Simulation summary

| formula | space group | functional | calculated band gap Eg [eV] |
|---|---|---|---|
| Th(AsO4)Cl | C2/c | r²SCAN | 5.48 |
| Ca2Sc2CAs2 | I4/mmm | r²SCAN | 0.00 |